compound  symmetry  case  functional  remark  calculated energy gap at the surface [eV]
MgB7  Imma  (011) surface, ending in 2 B over MgB2  r2SCAN  -  0.00
SrGaAlTe4  P4/nbm  (110) surface, ending in half a plane of Sr over Te  r²SCAN+rVV10  -  1.19
BaMo3O10(100)  P21/c  terminated by 2 O over O  r2SCAN  -  2.75
hexagonal BaTiO3  P63/mmc  (10-10) surface, ending in 2 O over Ba2Ti2O2  r2SCAN  -  2.24
AuRhS2  R-3m  (01-15) surface, ending in half a plane of Au over S  r2SCAN  -  0.92
Rb2S5(011)  P212121  terminated by half a layer of S over Rb2S2  r²SCAN+rVV10  -  1.81
BaYCuSe3(010)  Cmcm  terminated by half a layer of Ba over half a layer of Ba and 2 Se  r²SCAN+rVV10  -  1.19
LiBaSb(10-10)  P63/mmc  terminated by half a layer of Ba over LiSb  r²SCAN+rVV10  -  1.04
CaNbO4(001)  P-1  terminated by 2 O over Ca  r2SCAN  -  0.00
Sr5As3H  P63/mcm  (10-10) surface, ending in As over Sr  r²SCAN+rVV10  -  0.52
CdIn2S4(110)  Fd-3m  terminated by half a layer of S over half a layer of In, half a layer of S and CdInS2  r2SCAN  -  1.15
monoclinic Gd2O3(010)  C2/m  terminated by Gd2O3 over Gd2O3  r2SCAN  -  3.08
SrInTaO5  C2/c  (110) surface, ending in O over SrIn, O and O  r2SCAN  -  3.09
CPO-27-Cu (C8H2Cu2O6)  -  (02-21) surface plane, terminated by O over 2 O (out of HCO2), HC (out of HCO2) and Cu  r²SCAN+rVV10  -  0.30
Re3S4Br  P21/c  (011) surface, ending in Br over S  r2SCAN  -  0.86
Rb2Co3S4(110)  Ibam  terminated by half a layer of Co over 2 S and Rb  r2SCAN  -  0.52
La2PtO2(001)  I4/mmm  terminated by half a layer of Pt over La  r2SCAN  -  1.23
LiBa2GaS4(10-4)  P21/m  terminated by half a layer of LiBa2GaS4 over LiBa2GaS4  r²SCAN+rVV10  -  2.32
Sr2BN2Cl(101)  Pnma  terminated by Sr over N, Cl and B  r2SCAN  -  1.46
MoSeS(0001)  P-3m1  terminated by S over Mo  r²SCAN+rVV10  -  0.83
BaHfV2O8(0001)  P-3m1  terminated by half a layer of Ba over O  r2SCAN  -  3.38
AgNb3O8(011)  Ibam  terminated by O over O  r2SCAN  -  1.90
C4H6ClCuN10(100)  P2/c  terminated by H over N  r²SCAN+rVV10  -  0.45
Cu2Nb8O21(100)  C2/m  terminated by Nb over 2 O  r2SCAN  -  0.80
alpha-FeP4  P21/c  (010) surface, ending in half a plane of Fe over 2 P, 2 P and Fe  r2SCAN  -  0.26
K2Zn2Si8O19(20-1)  C2  terminated by O over Zn and O  r2SCAN  -  3.93
ν-SmBO3(001)  -  terminated by 2 O over Sm  r2SCAN  4f levels left out  5.13
ordered In0.5Ga1.5O3(010)  P-1  terminated by O over InGaO3  r2SCAN  -  2.64
InCrO4F(11-1)  C2/m  terminated by O (out of CrO) over Cr (out of CrO) and 2 O  r2SCAN  -  2.33
TlNdTe2(0001)  R-3m  terminated by half a layer of Tl over Te  r²SCAN+rVV10  4f levels left out  0.71
LaAgW2O8(11-1)  C2/m  terminated by 2 O over WO  r2SCAN  -  2.97
C8HN4O2Rb  P21/c  (101) surface, ending in OH (out of C3OH) over CN (out of CN2), half a plane of Rb2C8O2N2, N (out of CN2), 3 C (out of C3OH) and N  r²SCAN+rVV10  -  1.59